Simulation summary

LaCu<sub>3</sub>O<sub>4</sub> (No. 223) by PBEsol → electronic density of states near the Fermi level (within about 0.4 eV) 0.401 states/eV per atom, G<sub>Hill</sub> 54.47 GPa, Hill-averaged Young's modulus 147.4 GPa, elastic stiffness constant C<sub>11</sub> 263.0 GPa, elastic stiffness constant C<sub>12</sub> 120.1 GPa, elastic stiffness constant C<sub>44</sub> 45.36 GPa
CHN5O3 (Cc) by HSE06+D3 → theoretical minimum vertical band gap 4.885 eV
Sc<sub>5</sub>BSn<sub>3</sub> (No. 193) by r2SCAN → E<sub>f</sub> -0.70 eV atom⁻¹
Hg<sub>3</sub>MgS<sub>2</sub>Se<sub>2</sub> (No. 35) by HSE06 → theoretical minimum vertical band gap 0.986 eV
HfV<sub>3</sub>O<sub>6</sub> (No. 148) by PBEsol → volume 11.7 Å3/atom
BaSrZr<sub>2</sub>O<sub>6</sub> (No. 44) by PBEsol → effective mass of electrons 0.65 mₑ
PbCdSe<sub>2</sub> (No. 26) by MACE-MPA-0 (machine-learned potential) → volume 34.4 Å3/atom
CoPt4Cu3 (I4/mmm) by r2SCAN → polycrystalline shear wave velocity 2.144 km s⁻¹, θ<sub>D</sub> from the mean sound velocity 301.2 K
C<sub>5</sub>N<sub>4</sub> (No. 161), at a pressure of 3 GPa by rev-vdW-DF2 → effective mass of electrons 1.66 mₑ
half-Heusler TbPtBi by r2SCAN → net magnetization 2.00 Bohr magnetons per atom
silane (No. 217) by HSE06+D3 → effective mass of electrons 0.94 mₑ
Ru2CoNiAl4 (P4mm), on the lattice of Ru2PtNiAl4 by PET-OMat-S (machine-learned potential) → bulk elastic modulus 138 GPa